First-principles data

At the r²SCAN level, TaCoSi (space group F-43m) shows a formation enthalpy of -0.61 eV per atom.
According to r²SCAN, Pb4PtIr3O14 (space group Pmna) has a formation enthalpy of -1.06 eV per atom.
At the r2SCAN+rVV10 level, AlAsO4 (space group I41md) shows a formation enthalpy of -2.23 eV per atom. In experiments on AlAsO4 (P3121), the formation enthalpy is -1431.1 kJ/mol (298.15 K).
At the r²SCAN level, SrAgCuSiTe4 (space group I-4) shows a formation enthalpy of -0.54 eV per atom.